DFT results

* CHOH on CH$_2$CHCHCH$_2$-precovered Ru(0001) (2.0 CH$_2$CHCHCH$_2$/nm²), in-plane cell area 1.02 nm²: rev-vdW-DF2 (remark: this method missed its lab check on clean surfaces; an adsorbed state may be short-lived) formation energy relative to CH$_4$(g), H$_2$O(g) and H$_2$(g) 1.34 eV, change in adsorbate binding energy from the clean surface (positive = weakened, negative = strengthened) 0.19 eV
* As on Ga's site near the interface of Al2O3 on cation-terminated In0.5Ga0.5As(001), 0.6 Å into the In0.5Ga0.5As from interface 1, the upper cation-terminated (001) face of In0.5Ga0.5As against Al2O3, at a site bonded to 2 As + 2 O, Fermi level at the VBM of In0.5Ga0.5As, against grey As and α-Ga: HISS (remark: one site in one model; a hybrid's energy for a metal is a doubtful reference; not checked against measurements) formation energy, charge state +2 0.87 eV, formation energy, charge state -1 3.84 eV, formation energy, charge state -2 5.76 eV
* cyclo[C(CH3)N(CH3)SiN(CH3)] adsorbed on Ni(111): RPBE//rev-vdW-DF2 (remark: the same calculation in rev-vdW-DF2 missed its lab check) formation energy with CH$_4$(g), NH$_3$(g), SiH$_4$(g) and H$_2$(g) as reference species 5.33 eV
* near-interfacial O_i defect in an a-HfO$_2$/a-In$_2$O$_3$ stack, 2.3 Å inside amorphous In$_2$O$_3$ from interface 2, 1×In + 1×O bonding in charge state +2, 3×In in charge state -2, Fermi level at VBM(a-In$_2$O$_3$), μ referenced to gas-phase O$_2$: hybrid DFT (HSE06) (remark: one site in one model; not checked against measurements) formation energy, charge state 0 1.17 eV
* SiH3SiH2 adsorbed on Ni/Si-terminated NiSi(111) precovered with 1.9 Me-amd per nm², 1.54 nm² cell, Me-amd: N,N'-dimethylacetamidinate: rev-vdW-DF2 (remark: this method missed its lab check on clean surfaces; the layer rearranges into a higher form than its reference, and a lower one may exist; the search may have missed a lower arrangement of the layer) formation energy relative to SiH$_4$(g) and H$_2$(g) -0.93 eV
* V_O near the SiO$_2$/polar-face 4H-SiC interface (model 3), 2.7 Å into the amorphous SiO2 from interface 1, the Si face, (0001), of 4H-SiC against SiO2, at a site bonded to 2 Si, Fermi level at the VBM of 4H-SiC, against O2 molecules: HISS (remark: one site in one model; not checked against measurements) formation energy, charge state +2 3.67 eV, formation energy, charge state +1 5.16 eV, formation energy, charge state 0 5.62 eV
* AlH2Cp adsorbed on Al/Ru-terminated RuAl(110): optB88-vdW//rev-vdW-DF2 (remark: the same calculation in rev-vdW-DF2 missed its lab check; an adsorbate's ring lies on the surface, and has nearly left its metal) formation energy (against AlH2Cp(g)) -4.02 eV, formation energy, ΔE$_{form}$, using solid Al, CH$_4$ gas and H$_2$ gas as references 2.38 eV
* interstitial O atom near the interface of a GeO$_2$ layer on Ge(001), 5.2 Å into the amorphous GeO2 from interface 1, bonded to 1 Ge + 1 O at charge 0, bonded to 2 Ge at charge -2, Fermi level at the VBM of Ge, against O2 molecules: HISS (remark: one site in one model; not checked against measurements) formation energy, charge state 0 0.87 eV